Mg3La (P63/mmc), (0001) surface, 5.2 Å film | DFT-r2SCAN | mean distance to the nearest neighbour 3.239 Å | distance between the film's outermost nuclei 2.601 Å | shortest distance between two atoms 3.217 Å
hexagonal ZrO (P-62m) | HISS | density of states within about 0.4 eV of the Fermi level 0.022 states/eV per atom
Cr3Si-type Nb3Si, Ru substitutional on Nb, 1 in every 24 substituted | DFT-PBEsol | substitution energy -0.78 eV
MgSnZn2O4 (Cm), neutral Zn vacancy (site 2 of 2), 32-atom cell | DFT-r2SCAN | mean outward shift of the defect site's first shell of neighbours 0.077 Å | largest shift of a host atom 1.369 Å
Sr2TeBr2 (R-3m), nanosheet, 2 layers thick | TASK | electron affinity 1.76 eV
Al4AgNiSr2 (Pm) | DFT-PBEsol | volume 21.7 Å³ per atom
Nb2NaKO6 (Pm), N substitutional on O (site 1 of 6), 1 in every 24 substituted | DFT-PBEsol | net spin moment of the cell 1 μB | largest spin moment on one atom 0.554 μB
SnHf2Ca3N6 (C2/m) | LAK (remark: doubtful) | mean electron effective mass 0.43 electron masses
In2LaMg6 (P4/mmm), neutral vacancy on the In sublattice, 36-atom cell, chemical potentials of the pure elements | DFT-PBEsol | formation energy 0.98 eV
InAgNi2 (P-6m2) | r²SCAN+SOC | density of states within about 0.4 eV of the Fermi level 0.907 states/eV per atom
fergusonite NbLuO4 (C2/c), La substitutional on Lu, 1 in every 4 substituted | MACE-MPA-0+D3(BJ) (machine-learned potential) | substitution energy 0.60 eV
Zn2Cd5Te7 (R3m), Bi substitutional on Te (site 5 of 7), 1 in every 21 substituted | DFT-HSE06 | calculated gap between filled and empty levels 0.000 eV
CdGePAs (I212121) | DFT-PBEsol | volume 23.5 Å³ per atom
HgNO3I (Pnma), neutral Li at an interstitial site, 48 atoms per supercell | HSE06+D3(BJ) (remark: doubtful: a missing or small moment may come from starting with too little spin, or none) | calculated widest gap near the Fermi level 2.764 eV | calculated gap between filled and empty levels 0.000 eV
Al2In4P5As (Cm) | DFT-HSE06 | calculated widest gap near the Fermi level 1.934 eV | calculated gap between filled and empty levels 1.934 eV
MnSe (P63/mmc), (11-20) surface, 7.5 Å film | HISS (remark: not the ground state) | largest spin moment on one atom 4.458 μB
SnHfMg2O6 (R3), Zr substitutional on Hf, 1 in every 4 substituted | DFT-PBEsol | calculated widest gap near the Fermi level 3.869 eV | calculated gap between filled and empty levels 3.869 eV
Ge4Se3Te (P21/m), sheet, 2 layers | mBEEF | electron affinity 3.70 eV
Au3Sr (11-20) surface (R-3m), 4.7 Å slab | r²SCAN+SOC | calculated band gap 0.00 eV
MnNi3Ga (C2/c) | DFT-PBEsol | lowest optical phonon at the zone centre (negative if imaginary) 102.8 cm⁻¹
VTeSe4 (C2/m), sheet, 1 layer | HSE06+D3(BJ) | largest spin moment on one atom 1.752 μB
PtRaBr5Cl (Cm) | DFT-PBEsol (remark: doubtful) | mean electron effective mass 0.36 electron masses
CuDyAs2 (100) surface (P4/nmm), 3.9 Å slab | BEEF-vdW | work function 4.67 eV
Ga3Y4Mg (P4/mmm), Cd substitutional on Mg, 1 in every 4 substituted | PET-OMAD-S (machine-learned potential) | substitution energy -0.53 eV
PbYb (110) surface (P4/mmm), 7.5 Å slab | HISS (remark: doubtful) | density of states within about 0.2 eV of the Fermi level 0.657 states/eV per atom
Al16Rh7Ti6 (Fm-3m), vanadium substitutional on Ti, 1 in every 6 substituted | DFT-r2SCAN | density of states within about 0.4 eV of the Fermi level 0.447 states/eV per atom
VWB4 (Pmmm) | rev-vdW-DF2 | calculated band gap 0.00 eV
In2Ga3AlN6 (R3), C substituting for N (site 4 of 4), 1 in 12 | DFT-PBEsol | substitution energy 3.56 eV
Zn2IrGe (0001) surface (P63/mmc), 8.2 Å slab | HISS | work function 3.93 eV
HgTi, (101)-oriented film, approximately 14 Å thick, with Ag on the outermost Hg sites | HSE12 | net magnetic moment 0.80 μB per atom
ZnSrBa2 (110) surface (P4mm), 11.4 Å slab | vdW-DF2 | density of states within about 0.2 eV of the Fermi level 1.339 states/eV per atom
Zn2SrK2S4 (010) surface (C2/m), 4.0 Å slab | DFT-PBEsol | ionization potential 4.59 eV